Simulation summary

| formula | system | method | remark | result |
|---|---|---|---|---|
| an adlayer of CH on Al-terminated Al3Ti(110) | 1.4 nm² cell | rev-vdW-DF2 | not checked against measurements | E_f per adsorbate at 0.7 nm⁻² (average, referenced to CH4(g) and H2(g)) 1.23 eV; E_f per adsorbate at 2.1 nm⁻² (average, referenced to CH4(g) and H2(g)) 1.25 eV; E_f per adsorbate at 4.3 nm⁻² (average, referenced to CH4(g) and H2(g)) 1.31 eV; E_f per adsorbate at 6.4 nm⁻² (average, referenced to CH4(g) and H2(g)) 1.38 eV |
| N2 adsorbed on Si0.5Ge0.5(100), with OH on each dimer's Si and H on its Ge, on alternate sides of the row | coverage 0.82 per nm², intact | HSE06-D3//r²SCAN+rVV10 | not checked against measurements; one random arrangement of the alloy | adsorption energy E_ads (negative = exothermic) -0.17 eV |